| compound | system | functional | remark | shortest bond from adsorbate Cl to surface Ru [Å] | shortest bond from adsorbate P to surface Ru [Å] | largest change in P-Cl bond length on adsorption [Å] |
|---|---|---|---|---|---|---|
| PCl3 on an otherwise clean Ru(0001) surface | coverage 0.99 per nm², intact | r2SCAN+rVV10 | at best metastable, as a reacted form is lower in r2SCAN+rVV10 | 2.51 | 2.13 | 0.154 |